* triclinic ordered SrGa1.25Al0.75O4 (P1, #1): DFT (r2SCAN) cell volume per atom 14.2 Å3/atom